First-principles data

Si0.5Ge0.5(100)-(2×1), with one Cl on each dimer atom, etch step (*Ge)(*Si)(*SiCl)GeCl + HCl(g) → (*Ge)(*SiCl)GeCl2 + *SiH (HCl breaking the Ge-Si back bond), at the Ge that starts bonded to Cl at 2.16, Si at 2.41, Si at 2.47 and Ge at 2.44 Å, whose 2.41 Å bond breaks, 1.22 nm² cell | r2SCAN+rVV10 (remark: this method missed its lab check on barriers; a higher saddle may lie on the way; a lower path may exist; one random arrangement of the alloy; other bonds change too) | activation barrier (from the adsorbed state): 1.87 eV | transition-state energy (relative to the separated reactants): 1.70 eV | overall barrier (largest rise from any state to a later one): 1.87 eV
ordered In0.125Al0.875N in #8, Er substituting for In, chemically ordered alloy | HSE | distance from the Er atom to its nearest neighbour, N (charge +1): 2.12 Å | displacement of the Er atom from the lattice site (charge +1): 0.14 Å | distance from the Er atom to its nearest neighbour, N (charge 0): 2.13 Å | displacement of the Er atom from the lattice site (charge 0): 0.04 Å
hydrogen interstitial near the heterointerface of an amorphous Al2O3 film on amorphous InGaZnO4, z = 4.5 Å into a-InGaZnO4 (z = 0 at interface 1), nearest bonded atoms 1 O at q = +1 and 1 Ga at q = -1, εF = ε_VBM of a-InGaZnO4, μ set by molecular H2 | HISS (remark: one site in one model; not checked against measurements) | formation energy (charge -1): 3.59 eV
alpha-GaN, defect pair of a F interstitial and a H interstitial, charge +1, spin 1/2, about C1 symmetry, nucleus: N with 4 Ga at 1.93 to 1.96 Å, 2.56 Å from the atom with the most spin | r2SCAN on HSE06 geometries (remark: a lower, rearranged state exists; in a test radical the isotropic part was over 25% off the all-electron value) | isotropic ¹⁴N hyperfine coupling a: 13.8 MHz | axial ¹⁴N hyperfine coupling b (A∥ = a + 2b): 4.46 MHz
the aqueous oxidation of the Si-Si bond of Si(SiH3)F2-SiH3 (a cluster model of silicon) by HO2⁻, 3 further explicit waters, etchant at 1 mol/L, multistep oxidation | ωB97M-V/C-PCM//B3LYP-D4 (remark: this method missed its lab check) | Gibbs energy of the fourth transition state relative to the separated reactants (Si-O forms, Si-Si breaks, O-O breaks and H transfer, 25 °C): -25.2 kJ/mol | Gibbs energy of the product complex relative to the separated reactants (25 °C): -604.1 kJ/mol
a-SiO_x with x = 1.75 (simulation cell: Si40O70), reaction Si-Si + HF → Si-F + H-Si of one molecule with one Si-Si bond, at one 2.35 Å bond picked for a low product, with the attacked Si bonded to 3 O and 1 Si, and the leaving Si to 3 O and 1 Si at angles of 106°, 111° and 113° to the bond | PBE0-D3(BJ) on r2SCAN+rVV10 geometries (remark: the glass is a bond-switching model) | calculated gap of the cell at Γ (before the molecule comes): 6.37 eV | calculated gap of the cell at Γ (with the molecule beside it, before it reacts): 6.38 eV | calculated gap of the cell at Γ (at the transition state): 6.40 eV | calculated gap of the cell at Γ (in the product): 6.41 eV
4H-SiC, Co substituting for C, at the 2a Wyckoff position with 4 Si nearest neighbours, average distance 1.89 Å | r2SCAN with HSE06 band edges (remark: less sure for a partly filled d or f shell; the host's gap may be too narrow; this method missed its lab check) | transition level above valence band (+2/+1): 0.52 eV | transition level below conduction band (+2/+1): 2.62 eV
initially bare TiN(100), then modified (N replaced by O: 8.4 per nm²), recoil ejection of O from the surface, O sitting 0.18 Å below the top atom, 5-fold coordinated to substrate Ti, one run after a 9.712 eV kick straight out along the normal, lateral cell area 0.71 nm², 0 K | r2SCAN molecular dynamics | greatest force pulling the O back: 3.99 eV/Å | rise of the O at the greatest force: 1.79 Å | angle of its flight from the normal (as the O comes clear): 0 degrees | kinetic energy of its lateral motion (as the O comes clear): 0.00 eV | kinetic energy of the slab (as the O comes clear): 0.27 eV | largest displacement in the slab (as the O comes clear): 0.24 Å
diamond-cubic Ge in Fd-3m, H migration by the interstitial mechanism, path: the lowest for long-range travel, charge +1 | HSE (remark: the same calculation in r2SCAN missed its lab check) | lowest principal value of the saddle's elastic dipole less the ground state's orientation average (positive if it expands the crystal): -2.9 eV | middle principal value of the saddle's elastic dipole less the ground state's orientation average (positive if it expands the crystal): -2.8 eV | highest principal value of the saddle's elastic dipole less the ground state's orientation average (positive if it expands the crystal): -1.4 eV
unmodified copper (100), ordered monolayer of the phosphonic acid C6H7O3P (R-PO(OH)2 → RPO3* + H2, R = phenyl), surface density 3.94 molecules per nm², 2 in each cell | optB88-vdW on rev-vdW-DF2 geometries (remark: not checked against measurements) | reaction energy per molecule (from the uncoated surface and the gas, negative if favourable): -1.86 eV
magnesium- and zirconium-codoped wurtzite AlN, with 16.7% and 16.7% of cation sites occupied, respectively, (0001) film, 0% biaxial strain, one Al32Mg8Zr8N48 SQS | r²SCAN (remark: the same calculation in r2SCAN+rVV10 missed its lab check) | optical permittivity perpendicular to c: 4.91 | optical permittivity along c: 5.12
HfO2 in Pca21, interstitial B, with the pure elements as reservoirs | rev-vdW-DF2 with HSE06 band edges (remark: a lower state may be missing; not checked against measurements) | formation energy with Fermi level in mid gap: 1.46 eV | most stable charge with Fermi level in mid gap: 3 e
amorphous In-Ga-Zn-O (In:Ga:Zn = 3:1:1), In atom (bonded to 5 O; 2.87 Å from the defect) at an O vacancy holding one H (charge +1; as H on metal; the missing O was bonded to 3 In and 1 Ga; nearest metals Ga at 2.0 Å, In at 2.3 Å, In at 2.4 Å, In at 2.5 Å and In at 2.9 Å) | LAK on r2SCAN geometries (remark: such values missed their lab check, which had only other elements; a learned potential made the glass) | quadrupole coupling C_Q of ¹¹⁵In: 185 MHz
the gas-phase dissociation SeBr → Se + Br | r2SCAN-D4//ωB97X-D3(BJ) (remark: not checked against measurements) | bond dissociation energy at 0 K: 2.50 eV
the reaction Al(CH3)2Cl* + TiI4* → Al(CH3)2ClI* + TiI3* on Al-terminated Al3Ti(110) | harmonic transition-state theory on rev-vdW-DF2 (remark: this method missed its lab check on barriers; close to its periodic image, so may depend on the cell's size; only an estimate, as no saddle converged) | log10 of the backward rate constant in s⁻¹ (300 °C, per site at unit coverages): 9.1
adsorbate-free CoSi2(111) cut to expose an intact Si-Co-Si sandwich layer, C atom (in C2H5; bonded to 2 H and C, and to Si of the surface) of reacted GaEt3 (split into C4H10Ga (on Co and Si) and C2H5 (on Si)), at a coverage of 0.91/nm² | r2SCAN ΔSCF on r2SCAN+rVV10 geometries (remark: its lab check passed, but had no case like this; other products may be lower) | core-level C 1s binding energy (from the Fermi level, calibrated to one measured line): 283.27 eV